Simulation summary

## tetragonal SrSnO3 (I4/mcm)
DFT (PBEsol) results
strong-absorption onset (α = 10 μm⁻¹): 3.326 eV
reflectivity R(λ = 589 nm): 15.36 %
real refractive index (589 nm): 2.289
589 nm extinction coefficient: 0.009
real refractive index (193 nm): 2.474
193 nm extinction coefficient: 0.736